First-principles data

crystal; symmetry; theory; formation energy [eV per atom]
Ti2CdC; P63/mmc; DFT (PBEsol); -0.6
HfZr3Mn4Fe16; P-43m, No. 215; DFT (r2SCAN); -0.1